DFT results

Mo incorporated on the W sublattice in tetragonal Al₂ZnW (space group I-4m2) (1 of 9 replaced) was studied in DFT-r2SCAN, where its a-axis lattice constant equals 3.701 Å, its cell parameter along the c axis equals 8.462 Å, its average of the 12 shortest interatomic distances from the doping site equals 2.746 Å and its relative change in volume per atom equals -0.011 %.